formula; space group; functional; calculated G₀W₀ quasiparticle band gap [eV]
SrNiTeO₆; P312, No. 149; G0W0 from r2SCAN; 3.03